First-principles data

compound & space group & case & theory & remark & result \\
\hline
tungstenite (WS$_{2}$) & P6$_{3}$/mmc & substitutional Ge impurity at the W site & r2SCAN+rVV10 with HSE06 band edges & such peaks were too low in GaN & peak emission energy E$_{em}$ for hole capture at charge -2 (if radiative) 0.89 eV \\
ZrO2 & Pca21 & interstitial C & r2SCAN with HSE06 band edges & a lower state may be missing; such peaks were too low in GaN & peak emission energy E$_{em}$ for hole capture at charge +3 (if radiative) 1.05 eV \\